According to HSE06, YRuRhAs2 (space group I-4m2, tetragonal) has a ΔE_f of -0.99 eV atom⁻¹.
According to PBEsol, In4AlN5 (space group R3m, rhombohedral) has a ΔE_f of -0.21 eV atom⁻¹.
According to rVV10, ScGaS3 (space group P21/m, monoclinic) has a ΔE_f of -1.39 eV atom⁻¹.
At the BEEF-vdW level, Ba2SrCa3As6 (space group R32, rhombohedral) shows a ΔE_f of -1.10 eV atom⁻¹.
According to r2SCAN, NaIrSSe (space group R3m, rhombohedral) has a ΔE_f of -0.55 eV atom⁻¹.
At the r2SCAN+rVV10 level, LiBa2CuO4 (space group P4/mmm) shows a ΔE_f of -2.08 eV atom⁻¹.
At the r2SCAN level, KPt2P2 (space group I4/mmm, tetragonal) shows a ΔE_f of -0.54 eV atom⁻¹.
At the TM level, Ti2CuAl3 (space group R-3m, rhombohedral) shows a ΔE_f of -0.40 eV atom⁻¹.
According to SevenNet-l3i5 (machine-learned potential), Ru2RhAl3 (space group Cmmm, orthorhombic) has a ΔE_f of -0.86 eV atom⁻¹.
According to WC, Hf5AlC2 (space group P-6m2) (remark: doubtful: it includes the strain energy of another functional's geometry) has a ΔE_f of -0.63 eV atom⁻¹.
At the PBEsol level, Sn3Pb (space group Pm-3m, cubic) shows a ΔE_f of 0.00 eV atom⁻¹.
According to SevenNet-l3i5 (machine-learned potential), A15 Ta3Ge has a ΔE_f of -0.16 eV atom⁻¹.